Computed values

The reaction 2 N(surface) + 3 H2O(g) → 3 O(surface) + 2 NH3(g) on rearranged form of bare β-Si3N4(0001), after replacing 2 N by 3 O at 1.3 places per nm² (A = 1.50 nm² per surface cell) was studied in r²SCAN+rVV10 (remark: not checked against measurements; a rebuilt layer, which a real surface needn't reach; its edge-sharing tetrahedra may be unusually reactive), where its mean reaction energy (from zero up to this coverage) equals -5.26 eV and its mean reaction energy (from 0.7 per nm² up to this coverage) equals -5.74 eV.
Within r²SCAN+rVV10, the reaction N(surface) + 3 HF(g) → 3 F(surface) + NH3(g) on AlN(10-10), with one F on each top Al and one H on each top N, after replacing 3.2 N per nm² by 3 F each (A = 0.93 nm² per surface cell) (remark: not checked against measurements; a rebuilt layer, which a real surface needn't reach) is found to have a mean reaction energy (from zero up to this coverage) of -2.79 eV and a mean reaction energy (from 2.2 per nm² up to this coverage) of -3.08 eV.
Within rev-vdW-DF2//r²SCAN+rVV10, the reaction OH(surface) + 1/2 F2(g) → F(surface) + 1/2 O2(g) + 1/2 H2(g) on 4H-SiC(0001), with one OH on each top Si atom, after replacing 3.1 OH per nm² by F (0.98 nm² cell) (remark: r2SCAN+rVV10 missed its lab check on metals; on the hexagonally stacked one of this polytype's two terraces; the starting surface has a lower form) is found to have a mean reaction energy (from zero up to this coverage) of -0.49 eV.
Within r²SCAN+rVV10, the reaction O(surface) + Cl2(g) → 2 Cl(surface) + 1/2 O2(g) on initially bare monoclinic ZrO2(-111), after replacing 1.5 O per nm² by 2 Cl each (1.33 nm² cell) (remark: not checked against measurements) is found to have a mean reaction energy (from zero up to this coverage) of -1.78 eV.
Within r²SCAN+rVV10, the reaction S(g) → S(surface) on initially bare NiAl(110), after adsorbing 17.3 S per nm² (0.92 nm² cell) (remark: this method missed its lab check; a rebuilt layer, which a real surface needn't reach; r2SCAN+rVV10's magnetism here may be an artefact) is found to have a mean reaction energy (from zero up to this coverage) of -4.40 eV.
The reaction O(surface) + Cl2(g) → 2 Cl(surface) + 1/2 O2(g) on initially bare α-Al2O3(0001) with 7.3 × 10¹⁴ O atoms/cm² each replaced by 2 Cl (A = 1.37 nm² per surface cell) was studied in HSE06//r²SCAN+rVV10 (remark: not checked against measurements; a rebuilt layer, which a real surface needn't reach), where its mean reaction energy (from zero up to this coverage) equals 0.31 eV.
Within r²SCAN+rVV10, the reaction HF(g) → HF(surface, split or whole) on m-HfO2(-111), initially bare, θ(HF) = 6.9 nm⁻² (A = 1.31 nm² per surface cell) (remark: not checked against measurements; a rebuilt layer, which a real surface needn't reach) is found to have a mean reaction energy (from zero up to this coverage) of -1.90 eV and a mean reaction energy (from 5.3 per nm² up to this coverage) of -1.69 eV.
The reaction Cl(g) → Cl(surface) on Cl adsorbed on clean Mo(100), coverage 2.5 nm⁻² (A = 0.79 nm² per surface cell) was studied in r²SCAN+rVV10 (remark: this method missed its lab check; r2SCAN+rVV10's magnetism here may be an artefact), where its mean reaction energy (from zero up to this coverage) equals -4.79 eV.
The reaction Cl(surface) + HF(g) → F(surface) + HCl(g) on Si0.5Ge0.5(100)-(2×1) with one Cl on each dimer atom, after exchanging 1.6 Cl per nm² for F (A = 1.23 nm² per surface cell) was studied in r²SCAN+rVV10 (remark: this method missed its lab check on metals; one random arrangement of the alloy), where its mean reaction energy (from zero up to this coverage) equals -0.17 eV and its mean reaction energy (from 0.8 per nm² up to this coverage) equals -0.17 eV.
Within RPBE//r²SCAN+rVV10, the reaction O(surface) + F2(g) → 2 F(surface) + 1/2 O2(g) on initially bare wurtzite ZnO(10-10), after replacing 6.0 O per nm² by 2 F each (1.34 nm² cell) (remark: not checked against measurements) is found to have a mean reaction energy (from zero up to this coverage) of -4.52 eV.
The reaction 1/2 O2(g) → O(surface) on initially bare Al(110), after adsorbing 8.9 O per nm² (0.90 nm² cell) was studied in r²SCAN+rVV10 (remark: this method missed its lab check; a rebuilt layer, which a real surface needn't reach), where its mean reaction energy (from zero up to this coverage) equals -4.80 eV and its mean reaction energy (from 6.7 per nm² up to this coverage) equals -5.04 eV.
Within RPBE//r²SCAN+rVV10, the reaction 1/2 O2(g) → O(surface) on O adsorbed on clean Rh(100), coverage 27.9 nm⁻² (A = 1.15 nm² per surface cell) (remark: r2SCAN+rVV10 missed its lab check; a rebuilt layer, which a real surface needn't reach) is found to have a mean reaction energy (from zero up to this coverage) of -0.89 eV and a mean reaction energy (from 20.9 per nm² up to this coverage) of -0.86 eV.
The reaction OH(surface) + HF(g) → F(surface) + H2O(g) on Si(100)-(2×1) with mixed OH/H termination (one OH and one H on every dimer, all OH on a common side of the row) in which 1.7 OH/nm² have been swapped for F (A = 1.18 nm² per surface cell) was studied in HSE06//r²SCAN+rVV10 (remark: r2SCAN+rVV10 missed its lab check on metals), where its mean reaction energy (from zero up to this coverage) equals -0.37 eV and its mean reaction energy (from 0.8 per nm² up to this coverage) equals -0.38 eV.
The reaction OH(surface) + 1/2 F2(g) → F(surface) + 1/2 O2(g) + 1/2 H2(g) on hydroxylated anatase TiO2(001), with 4.7 terminal OH per nm², after replacing 0.8 OH per nm² by F (1.28 nm² cell) was studied in RPBE//r²SCAN+rVV10 (remark: not checked against measurements), where its mean reaction energy (from zero up to this coverage) equals -0.87 eV.
The reaction 1/2 H2(g) → H(surface) on initially bare Ni(110), after adsorbing 17.7 H per nm² (0.68 nm² cell) was studied in r²SCAN+rVV10 (remark: this method missed its lab check; its electronic state is in doubt), where its mean reaction energy (from zero up to this coverage) equals -0.48 eV and its mean reaction energy (from 11.8 per nm² up to this coverage) equals -0.43 eV.
Within r²SCAN+rVV10, the reaction O(surface) + 2 HF(g) → 2 F(surface) + H2O(g) on rearranged form of fluorinated β-Ga2O3(010), with terminal F and bridging F, after replacing 1.5 O per nm² by 2 F each (A = 1.37 nm² per surface cell) (remark: not checked against measurements) is found to have a mean reaction energy (from zero up to this coverage) of -1.07 eV and a mean reaction energy (from 0.7 per nm² up to this coverage) of -1.28 eV.